{"compound": "gaseous Fe(acac)", "system": "name: (acetylacetonato)iron", "method": "PBE0-D3(BJ)//ωB97X-D3(BJ)", "remark": "a ground state's spin is unsure", "adiabatic electron affinity [eV]": 0.49}
{"compound": "HfO4Zr", "space_group": "Pc", "system": "tungsten dopant on a hafnium site (W_Hf), polar orthorhombic phase, Hf and Zr in alternate (001) planes, charge 0, spin 1, about C1 symmetry, nucleus: W with 7 O at 2.03 to 2.26 Å, part of the defect and with the most spin", "method": "r2SCAN on HSE06 geometries", "remark": "transition-metal guests' couplings missed their lab check; the orbital term is left out, and may be large; the isotropic part lacks core polarization; in a test radical the isotropic part was over 25% off the all-electron value", "axial part b of the tungsten-183 hyperfine interaction (A∥ = a_iso + 2b) [MHz]": 7.75}
{"compound": "bare MgO(100)", "system": "ordered monolayer of the alcohol C8H18O (R-OH → RO* + H*, R = octyl, H* on a surface anion), 4.55 molecules per nm², 2 per cell", "method": "rev-vdW-DF2", "remark": "this kind of calculation missed its lab check; protons moved, so the layer isn't quite the equation's product", "monolayer height, measured from the uncoated surface's highest atom to the molecules' highest atom with H omitted [Å]": 10.1}
{"compound": "amorphous ternary oxide containing gallium and zinc in a mole ratio of 1 to 5", "system": "O atom (bonded to 1 Ga and 3 Zn; 2.83 Å from the defect) at an O vacancy (charge 0; the missing O was bonded to 2 Ga and 1 Zn; nearest metals Ga at 1.5 Å, Ga at 1.5 Å, Zn at 2.1 Å, Zn at 3.0 Å and Zn at 3.4 Å)", "method": "LAK on r2SCAN geometries", "remark": "such values missed their lab check; a learned potential made the glass", "C_Q(¹⁷O) [MHz]": -2.14}
{"compound": "non-crystalline In–Ga–Zn oxide with [In]:[Ga]:[Zn] = 4:1:1", "system": "In atom (with a share of the trapped electrons; neighbours O at 2.19, 2.22, 2.38 and 2.50 Å; nearest metal Ga at 2.70 Å; 1.72 Å from the defect) at an O vacancy holding one H (charge -1; as H on metal; the missing O was bonded to 2 In, 1 Ga and 1 Zn; nearest metals In at 1.7 Å, Ga at 1.8 Å, Zn at 2.3 Å, In at 2.5 Å and Zn at 3.8 Å)", "method": "r2SCAN meta-GGA", "remark": "not checked against measurements; a learned potential made the glass; metals trap two of the electrons, and in HSE06 such forms are almost never as stable as charge +1; without the cell's charged background, about 0.2 eV higher per unit of positive charge; with the core hole its sign may differ", "initial-state contribution to the In 1s binding energy shift from the average over In atoms in the defect-free film [eV]": 0.73, "initial-state contribution to the In 1s binding energy shift, referenced to the same atom with no defect present [eV]": 0.30}
{"compound": "reaction Al(N(CH3)2)(iPr-amd)* → Al(iPr-amd)* + N(CH3)2* on Al/Cu-terminated θ-CuAl2(101)", "system": "iPr-amd: N,N'-diisopropylacetamidinate", "method": "harmonic transition-state theory on r2SCAN+rVV10//rev-vdW-DF2", "remark": "the same calculation in rev-vdW-DF2 missed its lab check on barriers", "log10 of the forward rate constant in s⁻¹ at 200 °C": 5.2, "log10 of the forward rate constant in s⁻¹ at 300 °C": 6.7, "log10 of the forward rate constant in s⁻¹ at 400 °C": 7.8, "base-10 logarithm of the per-site reverse rate constant in s⁻¹ at 300 °C and unit coverages": 10.5}
{"compound": "β-phase Ga2O3 (010) facet with a hydroxyl layer of 5.8 terminally bound and 5.8 bridge-bonded OH per nm²", "system": "surface Ga atom (bonded to 5 O; 1.6 Å below the adsorbate-free surface's top heavy atom) beside the adsorbed product of the step O-H* + Si2Cl6 → O-Si(SiCl3)Cl2* + HCl (SiCl3 = trichlorosilyl), areal coverage of 0.73 per square nanometer", "method": "PBEsol ΔSCF on r2SCAN+rVV10 geometries", "remark": "its lab check passed, but had no case like this; the product may have lower forms", "Ga 2p3/2 relative binding energy (substrate line set to zero) [eV]": 0.32}
{"compound": "NbSi2", "space_group": "P6222", "system": "Pd migration by the interstitial mechanism", "method": "r2SCAN meta-GGA", "remark": "not checked against measurements", "energy barrier for migration parallel to [100] [eV]": 1.34, "E_m (3D) [eV]": 1.68, "formation energy of the highest transition state for Pd migration, referenced to bulk Pd [eV]": 3.96}
{"compound": "Si2Ta", "space_group": "P6_222", "system": "chromium dopant on a tantalum site (Cr_Ta)", "method": "optB86b-vdW on r2SCAN geometries", "Cr site moment, m(Cr) [Bohr magnetons]": 0}
{"compound": "Si-site vacancy close to the interface of a HfO2/SiO2 bilayer on Si(110)", "system": "4.4 Å into the Si from interface 4, the lower (110) face of Si against SiO2, at a site bonded to 4 Si", "method": "r2SCAN meta-GGA", "remark": "one site in one model; one charge is only metastable; a nearby site is lower; a lower state of another sort isn't counted; a broken-symmetry spin state; the same calculation in HSE06 missed its lab check", "+1/0 trap level above the silicon valence band edge [eV]": -0.08}
{"compound": "OH- and H-passivated Si(100)-2×1 (one of each per dimer, OH lining one side of the row and H the other)", "system": "Si atom (in C4H12NSi; bonded to 2 H and N, and to O of the surface) of the adsorbed product of the step O-H* + SiH2(NEt2)2 → O-SiH2(NEt2)* + HNEt2, areal coverage of 0.85 per square nanometer", "method": "HSE06 ΔSCF on r2SCAN+rVV10 geometries", "remark": "not checked against measurements; the surface is metastable, as it has a lower form; the product may have lower forms", "ΔE_B(Si 2p3/2) referenced to Si bonded to 2 H and 2 N in gas-phase SiH2(NEt2)2 [eV]": -0.01}
{"compound": "HfC", "space_group": "Fm-3m", "system": "F trapped at a vacancy of C, F next to 6 Hf", "method": "r2SCAN meta-GGA", "q_Bader(F) [e]": -0.88, "QTAIM atomic basin volume of F [Å3]": 10.6}
{"compound": "NH3-promoted aqueous hydrolysis of the Si-Si bond of SiH2F-SiH3 (Si cluster model)", "system": "1 M etchant, 3 more waters treated explicitly, associative channel", "method": "r2SCAN-D4/SMD//B3LYP-D4", "remark": "this method missed its lab check; the change with temperature is unreliable", "log10 k (Eyring, per bond, k in s⁻¹, 80 °C, 1 M etchant)": 6.0}
{"compound": "[Cu(C2H6O2)(H2O)2]⁺ in aqueous solution", "system": "distorted T-shaped, singlet, ligand bound by 1 alcohol OH, protonated at alcohol O and coordinated alcohol O; ligand, in any protonation state: ethylene glycol", "method": "ωB97M-V/SMD//B3LYP-D4 with no outer waters", "IAO-derived charge on the copper atom [e]": 0.75, "intrinsic atomic orbital charge on the ethylene glycol ligand [e]": 0.13, "average net charge per water ligand from IAO population analysis [e]": 0.06, "charge of the most positive hydrogen atom in the intrinsic atomic orbital basis [e]": 0.442}
{"compound": "4H-CSi", "space_group": "P6_3mc", "system": "aluminum dopant on a carbon site (Al_C), 4H, h-site C, charge +4, 1 unpaired electron, Al relaxed away from the site, interstitial-plus-vacancy-like", "method": "GGA-PBEsol", "remark": "rough, as its electronic state depends on the k-points", "aluminum–carbon separation (3 closest C atoms neighbouring Al or its initial position) [Å]": 2.01, "interatomic distance between Al and the closest of the silicon atoms neighboring it or its unrelaxed position [Å]": 2.31, "interatomic distance from Al to each of its 2nd to 3rd nearest Si among the neighbours of Al and of its original site [Å]": 2.32, "4th shortest Al···Si contact distance among Si atoms adjacent to Al or to its initial position [Å]": 3.66}
{"compound": "RuO4 adsorbed on a free monolayer of WS2", "system": "coverage 0.72 per nm², intact", "method": "HSE06-D3//r2SCAN+rVV10", "remark": "not checked against measurements", "adsorption energy E_ads (negative = exothermic) [eV]": -0.57}
{"compound": "CH2N(CH)CH2CH2N on Co/Si-terminated CoSi2(110)", "method": "rev-vdW-DF2", "remark": "this method missed its lab check", "energy of formation from CH4(g), NH3(g) and H2(g) [eV]": 3.66}
{"compound": "GaAlAs2 (space group P-4m2) in which Si replaces 3.12% of the Ga atoms (3.4×10²⁰ cm⁻³)", "system": "chemically ordered alloy, periodic neutral impurities, r2SCAN lattice of the undoped host, spin-orbit coupling neglected", "method": "TASK on r2SCAN geometries", "remark": "not checked against measurements", "free-electron-to-donor ratio n/N_D": 1}
{"compound": "Al(CH3CH(CH3)O)(CH3)2 + PH3 → Al(CH3CH(CH3)O)(CH3)(PH2) + CH4 (gas phase)", "method": "CCSD(T)//ωB97X-D3(BJ)", "remark": "the same calculation in ωB97M-V missed its lab check on activation energies", "activation enthalpy at 298 K relative to the separated reactants on the singlet surface [kJ/mol]": 108.4}
{"compound": "amorphous In-Zn oxide (In:Zn = 2:1)", "system": "O atom (bonded to 2 In and 1 Zn; to 2 In and 2 Zn without the defect; 2.95 Å from the defect) at an O vacancy holding two H (charge +2; as one H on metal and a hydroxyl; the missing O was bonded to 3 In and 1 Zn; nearest metals In at 2.1 Å, In at 2.1 Å, In at 2.6 Å, Zn at 2.9 Å and In at 3.2 Å)", "method": "HSE06 on r2SCAN geometries", "remark": "such values missed their lab check; a learned potential made the glass", "C_Q(¹⁷O) [MHz]": 5.92}
{"compound": "a rearranged form of amorphous Ta2O5 with OH, after adsorbing 1.6 HCl per nm²", "system": "1.27 nm² cell", "method": "r2SCAN+rVV10", "remark": "one patch of a glass that a learned potential made; the starting surface has a lower form", "number of back bonds broken in the simulation cell": 0}
{"compound": "antipolar o-Hf0.5Zr0.5O2 (Pbca) doped with 12.5 cat.% Ta and with N on 6.25% of the anion sites", "system": "no applied stress, one SQS realization with cell contents Hf14Zr14Ta4O60N4", "method": "r2SCAN+rVV10", "cell volume per cation [Å3]": 32.98}
{"compound": "N2O* → NO* + N* on Ru(0001) with 1.9 chd per nm²", "system": "1.59 nm² cell, chd: 1,3-cyclohexadiene", "method": "RPBE//rev-vdW-DF2", "remark": "the clean surface's value is doubtful; the clean surface's cell may differ in width", "TS energy shift, covered minus clean surface, gas-referenced [eV]": -0.06}
{"compound": "aqueous conversion of [TiO(C2H3NO2)(OH)2]²⁻ (distorted square pyramidal, singlet, ligand bound by 1 O on N and 1 carbonyl O) to [Ti(C2H3NO2)(OH)4]²⁻ (octahedral, singlet, ligand bound by 1 O on N and 1 carbonyl O)", "system": "balanced by liquid water; ligand, in any protonation state: acetohydroxamate", "method": "PBE0-D3(BJ)/SMD//B3LYP-D4 with no outer waters", "remark": "not checked against measurements", "ΔG°(25 °C) [kJ/mol]": 15.8}
{"compound": "O4SiZr", "space_group": "I4_1/amd", "system": "tantalum dopant on a silicon site (Ta_Si), optimal growth conditions for doping, Ta at -0.46 eV and Si at -1.02 eV on a chemical-potential scale where the pure elements are 0", "method": "r2SCAN with HSE06 band edges", "remark": "not converged with the cell's size; the defect may not keep this charge in a larger cell; an unsure finite-size correction; not checked against measurements", "defect formation energy at the valence band maximum (q = -4) [eV]": 27.30, "defect formation energy at the valence band maximum (q = -5) [eV]": 34.05}
{"compound": "a bilayer of α-In2Se3-type Al2Te3 (fourfold side up) on α-In2Se3-type Al2Te3 (fourfold side down) sliding from AbBcA BcAaB to AbBcA CaBbC stacking", "system": "sites lettered from the bottom, anions in capitals", "method": "optB86b-vdW", "remark": "not checked against measurements; sensitive to the choice of valence shells", "interlayer binding energy (in AbBcA BcAaB stacking) [meV/Å²]": 20.35, "peak interlayer shear stress (out of AbBcA BcAaB stacking) [MPa]": 388}
{"compound": "α-cristobalite SiO2(101) slab terminated by 2.4 Me3SiO and 2.4 OH groups per nm² of surface", "system": "S atom (in F3S; bonded to 3 F, and to C of the surface) of reacted SF4 (split into CH3F3S (with CH3 from the slab, with no bond to the surface) and F (on Si)), areal coverage of 0.61 per square nanometer", "method": "r2SCAN on r2SCAN+rVV10 geometries", "remark": "one of several forms of this termination; other products may be lower", "Bader effective charge of sulfur in the ground state [e]": 1.83, "Bader charge of S with the core hole (hole charge included) [e]": 1.48, "Bader electron gain ΔN of the adsorbate in response to core ionization (overestimates the transferred charge)": 0.52}
{"compound": "interstitial hydrogen in amorphous indium tin oxide (In:Sn = 5:1)", "system": "sample #1 (155 atoms), Fermi level at the CBM, relative to ½H2", "method": "DD-PBE0", "remark": "a learned potential made the glass; the activation energy is too high, to judge by measurements on In-Ga-Zn oxides", "ΔE_f(min) + ΔE_m(long-range) for charge state +1 [eV]": -0.12}
{"compound": "gas-phase dissociative ionization e⁻ + MgCpCl → MgCl⁺ + Cp + 2 e⁻", "method": "ωB97M-V//ωB97X-D3(BJ)", "remark": "not checked against measurements", "E_th (thermochemical, 0 K) [eV]": 11.26}
{"compound": "monoclinic HfO2", "space_group": "P21/c", "system": "N on O's site next to Nb on Hf's site, charge +1, spin 1/2, on the O site with 3 Hf at a mean 2.08 Å, about C1 symmetry, nucleus: Hf with 6 O at 2.02 to 2.25 Å and 1 N at 2.23 Å, 2.23 Å from the atom with the most spin", "method": "PBEsol on HSE06 geometries", "remark": "this charge is never the stable one", "∫(ρ↑ − ρ↓) dV over the atom's Voronoi cell [electrons]": -0.005}
{"compound": "Ni(CH2CHCH2)2/NiSi(111) adsorption system (Ni/Si-terminated, precovered with 2.6 Si atoms nm⁻²)", "system": "simulation cell of 1.16 nm² in the surface plane", "method": "r2SCAN+rVV10//rev-vdW-DF2", "remark": "the same calculation in rev-vdW-DF2 missed its lab check on clean surfaces", "E_ads (negative if bound) [eV]": -1.97, "shift in adsorption energy vs. the clean surface (positive if weaker) [eV]": 1.59}
{"compound": "ZnInGaO4", "space_group": "R3m", "system": "Fe on Ga's site, ordered model, charge +1, 4 unpaired electrons, no free-carrier scattering, 1e20 defects/cm³", "method": "r2SCAN + T-matrix and Boltzmann transport", "remark": "this method missed its lab check on dopants that give free carriers; leaves out scattering by the defect's spin or reorientation; the change in the bonds probably reaches beyond the atoms calculated; the real, disordered material conducts heat much less well", "⟨τ_ph-def⁻¹⟩ at 1.5 THz (mass difference only) [ns⁻¹]": 0.021}